DFT results

* tetragonal Hf2Ir2Co2InGa (P-4m2): DFT-r2SCAN atomic volume 15.5 Å³/atom